Computed values

| crystal | case | theory | remark | ΔH(298 K) relative to separated reactants [kJ/mol] |
|---|---|---|---|---|
| reactant complex of the gas-phase protolysis Ru(CH3)Cp(CO)2 + HCOOH → Ru(HCOO)(CH3)(CO)2 + CpH | multiplicity: singlet | PW6B95-D3(BJ)//ωB97X-D3(BJ) | not checked against measurements | -21.5 |